Relaxed structures from a DFT study of Zn on Cu's site next to a vacancy of O in Cu2O (Pn-3m)

They can include metastable forms and reference structures, such as a clean host or a free molecule. Learned potentials proposed many of the starting structures, and made any amorphous part.

A periodic cell (Cu79O39Zn, charge -1), relaxed in r2SCAN:
119
Lattice="-8.4939 4.2469 8.4939 8.4939 -8.4939 4.2469 8.4939 4.2469 8.4939" pbc="T T T"
Cu 1.077 -0.972 1.076
O 2.101 -2.139 2.122
Cu 1.143 1.079 2.833
Cu 3.128 -0.987 3.141
O 4.247 -0.017 4.247
O 0.131 0.162 4.215
O 4.26 -4.236 4.27
Cu 7.499 -7.43 5.315
Cu 5.332 -5.305 5.322
Cu 7.526 -3.273 5.324
Cu 3.172 -3.183 5.326
Cu 5.331 -1.104 5.271
Cu 1.085 -0.987 5.291
Cu 3.171 1.023 5.318
Cu -1.001 1.12 5.299
O 6.417 -2.171 6.314
O 6.281 2.057 6.277
O 6.386 -6.385 6.379
O 2.074 -2.123 6.365
O -2.118 2.124 6.377
O 2.113 2.111 6.36
Cu 7.343 3.116 7.338
Cu 7.495 -5.334 7.405
Cu 1.032 -3.198 7.446
Cu 5.338 -3.188 7.412
Cu 9.585 -3.213 7.389
Cu 3.145 -1.073 7.439
Cu 7.444 -1.084 7.4
Cu 5.26 1.021 7.404
Cu -3.174 1.059 7.447
Cu 1.054 1.056 7.44
Cu -1.057 3.202 7.432
Cu 3.184 3.176 7.423
Cu -1.087 -1.077 7.478
Cu -5.32 3.304 7.524
O 8.392 4.155 8.403
O 4.264 -4.221 8.503
O 8.498 -4.234 8.488
O 0.002 -0.008 8.518
O 4.213 -0.015 8.509
O 8.491 -0.016 8.48
O 4.254 4.237 8.486
Cu 11.658 -3.277 9.502
Cu 7.419 -3.188 9.55
Cu -1.088 1.071 9.542
Cu 7.464 1.084 9.55
Cu 5.312 -5.296 9.571
Cu 9.534 -5.311 9.564
Cu 3.192 -3.175 9.579
Cu 1.058 -1.07 9.594
Cu 5.303 -1.068 9.558
Cu 9.577 -1.063 9.552
Cu 3.153 1.057 9.573
Cu 1.045 3.188 9.567
Cu 5.355 3.214 9.558
Cu -3.251 3.286 9.573
O 6.367 -2.129 10.627
O 10.671 -2.14 10.586
O -2.181 2.146 10.565
O 2.087 2.114 10.648
O 6.484 2.22 10.627
O 2.119 -2.136 10.659
Cu 5.385 1.132 11.625
Cu -1.086 3.178 11.629
Cu 9.586 -3.177 11.658
Cu 13.817 -3.182 11.679
Cu 5.272 -3.119 11.742
Cu 11.702 -1.051 11.67
Cu 3.194 -1.045 11.677
Cu 7.423 -1.048 11.687
Cu 1.109 0.993 11.75
Cu 9.555 1.043 11.694
Cu -3.192 1.071 11.671
Cu 3.174 3.185 11.692
Cu 7.541 3.307 11.691
Cu -3.216 5.299 11.651
Cu 1.074 5.302 11.652
Cu 5.319 5.304 11.698
Cu 1.059 -3.187 11.763
Cu -0.965 -1.091 11.767
O 4.3 0.061 12.647
O 8.506 -4.22 12.735
O 0 4.222 12.689
O 8.464 0.02 12.774
O 4.242 4.249 12.761
O 4.161 -4.064 12.863
O 0.164 -0.128 12.867
Cu -1.097 5.262 13.742
Cu 7.412 -3.163 13.783
Cu 11.696 -3.183 13.801
Cu 5.293 -1.038 13.758
Cu 9.552 -1.043 13.818
Cu 3.198 1.058 13.77
Cu 7.399 1.077 13.848
Cu 1.075 3.201 13.784
Cu 5.3 3.185 13.839
Cu 2.816 -3.157 13.933
Cu 1.132 -1.451 13.912
Cu 3.208 5.332 13.852
O 6.333 -2.108 14.848
O 2.144 2.151 14.845
O 10.638 -2.108 14.863
O 6.318 2.102 14.936
O 2.179 6.423 14.935
Zn 2.957 -1.072 15.462
Cu 7.411 -1.071 15.935
Cu 11.695 -1.046 15.937
Cu 5.228 0.976 15.933
Cu 3.185 3.225 15.921
Cu 1.085 5.309 15.932
O 4.082 -0.165 16.854
O 8.485 -0.029 17.017
O 4.268 4.241 17.015
Cu 5.199 -1.132 17.956
Cu 9.577 -1.062 18.091
Cu 7.434 1.056 18.081
Cu 5.345 3.2 18.091
Cu 3.181 5.28 18.082
O 6.419 2.156 19.165
